First-principles data

slab model of the orthorhombic Pca21 ZrO2 (010) surface (free-standing, 6 cation layers), c as the polar axis, biaxial strain of -3%, no adsorbates by r²SCAN+rVV10 (remark: not checked against measurements) => mean bond length of O bound to 2 cations (at the face with the lower vacuum level) 2.02 Å, mean Bader charge of O bound to 2 cations (at the face with the lower vacuum level) -1.27 e, mean bond length of O bound to 3 cations (at the face with the lower vacuum level) 2.09 Å, mean Bader charge of O bound to 3 cations (at the face with the lower vacuum level) -1.32 e, mean bond length of O bound to 4 cations (at the face with the lower vacuum level) 2.20 Å, mean Bader charge of O bound to 4 cations (at the face with the lower vacuum level) -1.34 e